According to r²SCAN + T-matrix and Boltzmann transport, a Se_C center in 3C-CSi (net charge +1, 1 unpaired e⁻, 1E20 defects/cc, free-carrier scattering omitted) (remark: this method missed its lab check on dopants that give free carriers; the defect's scattering is probably a little low; leaves out scattering by the defect's spin or reorientation; may not be converged in the phonon mesh; sensitive to a small gap between the defect's levels) has a lattice thermal conductivity at 200 K of 306 W/(m K), a lattice thermal conductivity at 400 K of 173 W/(m K) and a lattice thermal conductivity at 600 K of 124 W/(m K).